Task: estimate the r²SCAN result for hexagonal Ba-Al compound Ba3Al5 (P63/mmc, hexagonal).
Answer: mean atomic volume 29 Å³ per atom

Task: estimate the r²SCAN result for orthorhombic BaErO2F (Pnma, orthorhombic) (remark: 4f moments left out).
Answer: magnetization M 0.0 Bohr magnetons per atom

Task: estimate the r²SCAN result for cubic thallium tantalum oxide (Tl2Ta2O7) (Fd-3m, cubic).
Answer: formation energy from the elements -2.3 eV atom⁻¹

Task: estimate the PBEsol with Hubbard-I f levels result for hexagonal U-Ir-Ga compound UIrGa (P-62m, hexagonal).
Answer: calculated Hubbard-I band gap, where it vanishes or is determined by a 4f level 0.0 eV

Task: estimate the r2SCAN+rVV10 result for cubic ytterbium palladium antimonide (YbPdSb) (F-43m, cubic).
Answer: formation energy from the elements -1.0 eV atom⁻¹

Task: estimate the r2SCAN+rVV10 result for CsCl-type LiPd.
Answer: formation energy from the elements -0.4 eV atom⁻¹

Q: What does r²SCAN give for the (0001) surface of Cs2Pd2Pt (P3m1)?
A: The specific surface energy is 0.1 J/m^2.

Q: What does r²SCAN give for orthorhombic ScNi2SiC (Cmcm, orthorhombic)?
A: The theoretical density is 5.53 g/cm^3, the energy relative to competing phases is 134 meV/atom, the atomisation energy per atom is 5.63 eV atom⁻¹ and the DOS at EF is 0.67 per eV per atom.